| formula | space group | case | functional | surface formation energy [J m-2] |
|---|---|---|---|---|
| (001)-oriented YCoAl$_{2}$ surface | Cmcm | terminated by Al over YCo | r2SCAN meta-GGA | 1.68 |
| (110)-oriented NiSi$_{2}$ surface | Cmce | terminated by Si over Ni | r2SCAN meta-GGA | 1.19 |